DFT results

PBEsol predicts that RhCoAl₂ [Fm3̄m, No. 225] has a density of states within about 0.2 eV of the Fermi level of 0.392 states/eV per atom, a mean Fermi velocity of 3.798 10⁵ m/s, a shear modulus (Hill average) of 100.8 GPa, a Young's modulus (Hill average) of 259.1 GPa, an elastic constant C11 of 296.2 GPa and an elastic constant C12 of 153.7 GPa.
MACE-MPA-0 (machine-learned potential) predicts that BaNbRhAs₂ [I4̄m2, No. 119] has an energy of formation of -0.79 eV per atom.
LMBJ gives Ta₂VO₆ [C2/m, No. 12] a largest spin moment on one atom of 2.700 μB.
LDA predicts that Y₄CuIn (010) [P2₁/m, No. 11] (3.5 Å slab) has a density of states within about 0.2 eV of the Fermi level of 1.525 states/eV per atom.
r2SCAN gives substitutional silicon on the oxygen site in rhombohedral KNbO₃ (site fraction 1/21) (remark: doubtful) a largest spin moment on one atom of 0.733 μB.
CAM-B3LYP gives Rb₂PbTe₂ [Ibam, No. 72] a calculated widest gap near the Fermi level of 4.113 eV and a calculated gap between filled and empty levels of 4.113 eV.
PBEsol predicts that substitutional lithium on the nickel site in Cu3Au-type MnNi₃ (site fraction 1/24) has a substitution energy of 0.60 eV.
B3LYP gives V substituting for Ge in Ge [P-3m1] (1 in 36) (remark: doubtful: the run may have ended in a false, metastable or unconverged electronic or spin state) a net spin moment of the cell of 5 μB and a largest spin moment on one atom of 2.395 μB.
r2SCAN gives a neutral Pd vacancy in ZrPdSn [P63/mmc] (36-atom cell, from the pure elements) a defect formation energy of 1.46 eV.
r2SCAN predicts that substitutional calcium on the magnesium site in MgAg₂Zn [Fm3̄m, No. 225] (site fraction 1/8) has a density of states within about 0.4 eV of the Fermi level of 0.268 states/eV per atom.
r2SCAN predicts that a neutral vacancy on the mercury sublattice in Cd₂HgZnS₄ [P1, No. 1] (supercell size: 32 atoms) (remark: doubtful: the moment doesn't fit the electron count, so bands are partly filled on this k-mesh) has a net spin moment of the cell of 1.491 μB and a largest spin moment on one atom of 0.198 μB.
HISS gives Pt₄Au [I4/m, No. 87] a density of states within about 0.2 eV of the Fermi level of 0.687 states/eV per atom.